Within r2SCAN+rVV10 on r2SCAN geometries, Zr dissolved interstitially in amorphous silicon nitride SiN:H with 20% H (energetically preferred site of each cell, arithmetic mean over cells) (remark: not checked against measurements; the glass is a bond-switching model) is found to have a (2+/4+) defect level above the top of the valence band of 0.15 eV.
Si-site Na (Na_Si) in Si2CN4 (silicon carbodiimide nitride) in Aea2 was studied in DD-RSH-CAM, where its (0/3+) defect level above the top of the valence band equals 1.97 eV, its (0/3+) defect level below the bottom of the conduction band equals 5.49 eV, its (1-/0) defect level above the top of the valence band equals 2.59 eV, its (1-/0) defect level below the bottom of the conduction band equals 4.87 eV, its (2-/1-) defect level above the top of the valence band equals 2.85 eV and its (2-/1-) defect level below the bottom of the conduction band equals 4.61 eV.
Mn on In's site in zinc-blende InP in F-43m (net spin 4 μB at charge 0 and 5 μB at charge -1) was studied in HISS (remark: this method missed its lab check), where its (1-/0) defect level above the top of the valence band equals 0.14 eV and its (1-/0) defect level below the bottom of the conduction band equals 1.59 eV. Experimentally, InP (F-43m) has a defect level above the valence band of 230 meV (for Mn, acceptor) and a defect level above the valence band of 220 meV (for Mn, acceptor, substitutional on In site, photo-ionization absorption).
Interstitial Pt (Pt_i) in 1T-hafnium disulfide was studied in DD-RSH-CAM (remark: a lower state may be missing; not converged with the cell's size; spin-orbit coupling matters here, and is left out; less sure for a partly filled d or f shell; a charge may not be stable; this method missed its lab check), where its (3+/4+) defect level above the top of the valence band equals 0.23 eV and its (3+/4+) defect level below the bottom of the conduction band equals 1.83 eV.
Within DFT-r2SCAN, C on As's site next to a vacancy of B in cubic BAs in F-43m (in its lowest form at each charge) (remark: the spin is unsure; not checked against measurements) is found to have a (1-/0) defect level above the top of the valence band of 0.39 eV, a pressure coefficient of the (0/-1) charge transition level with respect to the valence band edge of 1 meV/GPa and a pressure coefficient of E_C − ε(0/-1) of -8 meV/GPa.
Within DD-r2SCAN, a Sc substitutional (Sc_C) in C (carbon) in Fd-3m (total spin moment of 0 μB in the +1 charge state and 1 μB in the 0 charge state) (remark: the spin is unsure; may be a broken-symmetry spin state) is found to have a (0/1+) defect level above the top of the valence band of 0.98 eV and a (0/1+) defect level below the bottom of the conduction band of 4.61 eV.
Ir on Ga's site in zinc-blende GaP in F-43m (net spin 0 μB at charge 0 and 1 μB at charge -1, in a metastable form at charge -1) was studied in DD-r2SCAN (remark: the spin is unsure; a lower electronic state was found), where its (1-/0) defect level above the top of the valence band equals 1.25 eV and its (1-/0) defect level below the bottom of the conduction band equals 1.10 eV.
Ti-site Pd (Pd_Ti) in tetragonal barium titanate in P4mm was studied in DFT-HSE06 (remark: the perfect host is probably unstable at 0 K; less sure for a partly filled d or f shell; a lower state may be missing; the host's gap is unsure), where its (3-/2-) defect level above the top of the valence band equals 2.86 eV and its (3-/2-) defect level below the bottom of the conduction band equals 0.48 eV.
Ga-site Be (Be_Ga) in β-gallium oxide in C2/m (Ga site with O coordination number 4 and average bond distance 1.84 Å, supercell moment 2 μB for charge +1, 1 μB for charge 0) was studied in DD-r2SCAN (remark: the same atoms are lower as another defect), where its (0/1+) defect level above the top of the valence band equals 1.31 eV and its (0/1+) defect level below the bottom of the conduction band equals 4.23 eV.
Interstitial W (W_i) in ordered Ga0.875Al0.125As in F-43m (atomically ordered alloy) was studied in G₀W₀@r2SCAN + r2SCAN relaxation energies (remark: a lower state may be missing; spin-orbit coupling matters here, and is left out; less sure for a partly filled d or f shell; not converged with the cell's size; not checked against measurements), where its (0/1+) defect level above the top of the valence band equals 0.90 eV.
Within DFT-HSE06, N adatom on a freestanding GaSe monolayer (remark: the same atoms are lower as another defect; a charge is only barely stable; such values missed their lab check) is found to have a (0/1+) defect level above the top of the valence band of 0.08 eV, a (0/1+) defect level below the bottom of the conduction band of 2.77 eV and an ε(+1/0) − E_vac of -6.23 eV.
Interstitial Ta (Ta_i) in c-boron nitride was studied in G₀W₀@r2SCAN + r2SCAN relaxation energies (remark: a lower state may be missing; not converged with the cell's size; spin-orbit coupling matters here, and is left out; less sure for a partly filled d or f shell; an unsure finite-size correction; the host's gap may be too narrow; the guest may have taken a host atom's site; not checked against measurements), where its (1+/3+) defect level above the top of the valence band equals 2.14 eV.
Al-site Mo (Mo_Al) in α-alumina in R-3c (total spin moment of 3 μB in the 0 charge state and 2 μB in the -1 charge state) was studied in DFT-r2SCAN (remark: this method missed its lab check), where its (1-/0) defect level above the top of the valence band equals 5.98 eV and its (1-/0) defect level below the bottom of the conduction band equals 1.17 eV.
Within DD-PBE0 on r2SCAN geometries, tungsten interstitial in amorphous Zr2Al2O7 (energetically preferred site of each cell, arithmetic mean over cells) (remark: not checked against measurements; a learned potential made the glass; an electronic state is unsure) is found to have a (0/1+) defect level above the top of the valence band of 4.58 eV.
A complex of Hf-site Lu and the O vacancy (Lu_Hf–V_O) in monoclinic hafnium oxide in P21/c (lowest-energy structure taken separately for each charge) was studied in DFT-r2SCAN (remark: its two charges lie on unlike sites or axes; not checked against measurements), where its (0/1+) defect level above the top of the valence band equals 3.11 eV, its pressure coefficient of the (+1/0) charge transition level with respect to the valence band edge equals -4 meV/GPa and its pressure coefficient of E_C − ε(+1/0) equals 9 meV/GPa.
Within r2SCAN with HSE06 band edges, interstitial Ag (Ag_i) in ordered ZnSe0.25S0.75 in P-43m (atomically ordered alloy) (remark: a lower state may be missing; less sure for a partly filled d or f shell; the host's gap may be too narrow) is found to have a (1-/1+) defect level above the top of the valence band of 2.87 eV and a (1-/1+) defect level below the bottom of the conduction band of 0.17 eV.
Within DFT-HSE06, interstitial Cr (Cr_i) in B-tantalum pentoxide in C2/c (remark: a lower state may be missing; less sure for a partly filled d or f shell; a charge may not be stable; an unsure finite-size correction; the carriers may be the host's own; the host's gap is unsure; this method missed its lab check) is found to have a (5+/6+) defect level above the top of the valence band of 0.03 eV.
Within DFT-HSE06, a 2% biaxially compression-strained free-standing 2H-MoS2 monolayer carrying a single Ti adatom (remark: the same atoms are lower as another defect; a charge is only barely stable; such values missed their lab check) is found to have a (1-/0) defect level above the top of the valence band of 2.49 eV, a (1-/0) defect level below the bottom of the conduction band of 0.01 eV and an ε(0/-1) − E_vac of -3.79 eV.
Interstitial N (N_i) in HfSiO4 (hafnium silicate) in I41/amd was studied in DD-RSH-CAM (remark: a lower state may be missing; an unsure finite-size correction; the carriers may be the host's own; a charge may not be stable; the guest may have taken a host atom's site; this method missed its lab check), where its (3+/5+) defect level above the top of the valence band equals 1.48 eV and its (3+/5+) defect level below the bottom of the conduction band equals 7.42 eV.
In-site Fe (Fe_In) in ordered In0.25Al0.75As in P-43m (atomically ordered alloy) was studied in DFT-HSE06 (remark: less sure for a partly filled d or f shell; this method missed its lab check), where its (1-/0) defect level above the top of the valence band equals 0.69 eV and its (1-/0) defect level below the bottom of the conduction band equals 1.46 eV.
one additional Co atom in an amorphous SiOₓ network with x = 1.75 (energetically preferred site of each cell, arithmetic mean over cells) was studied in PBEsol on r2SCAN geometries (remark: not checked against measurements; the glass is a bond-switching model; this method may prefer other sites), where its (1-/0) defect level above the top of the valence band equals 3.19 eV.
Within DFT-HSE06, Zn-site Fe (Fe_Zn) in ordered Mg0.5Zn0.5O in Pmc21 (atomically ordered alloy) (remark: less sure for a partly filled d or f shell; the host's gap may be too narrow; this method missed its lab check) is found to have a (0/1+) defect level above the top of the valence band of 2.99 eV and a (0/1+) defect level below the bottom of the conduction band of 0.88 eV.
Interstitial Cu in rhombohedral Bi2Se3 in R-3m was studied in HSE06 + a hydrogenic model with r2SCAN's band mass (remark: a lower state may be missing; spin-orbit coupling matters here, and is left out; less sure for a partly filled d or f shell; this method missed its lab check), where its (0/1+) defect level above the top of the valence band equals 0.84 eV and its (0/1+) defect level below the bottom of the conduction band equals 0.00 eV.
Within DFT-HSE06, an extra F atom on the surface of free-standing puckered monolayer SnSe (remark: such values missed their lab check) is found to have a (1-/1+) defect level above the top of the valence band of 0.48 eV, a (1-/1+) defect level below the bottom of the conduction band of 1.12 eV and an ε(+1/-1) − E_vac of -4.29 eV.